At the HSE06 on r²SCAN geometries level, Si interstitial at the Si-core 90° basal Shockley partial dislocation in C1 Si1 (space group P6<sub>3</sub>mc) (4H polytype, Burgers vector 1/3⟨1-100⟩, line along ⟨11-20⟩, glide plane (0001), core structure: glide set, with the single-period reconstruction, one defect per 12.3 Å of line) (remark: the same calculation in r2SCAN missed its lab check in Si; may include the metastable core's own relaxation) shows a binding energy to the dislocation (positive if they attract, Fermi level 0.76 eV above the valence band) of 3.49 eV and a binding energy to the dislocation (positive if they attract, Fermi level 2.61 eV above the valence band) of 6.00 eV.

According to HSE06 on r²SCAN geometries, In at an Si lattice site, negative Frank partial (vacancy type), in Si (space group Fd-3m) (Burgers vector 1/3⟨111⟩, line along ⟨110⟩, fault plane (111), core structure: 5/7 ring, with every atom fourfold, one defect per 15.4 Å of line) (remark: the same calculation in r2SCAN missed its lab check) has a binding energy to the dislocation (positive if they attract, Fermi level 0.17 eV above the valence band) of 1.97 eV and a binding energy to the dislocation (positive if they attract, Fermi level 0.92 eV above the valence band) of 1.04 eV.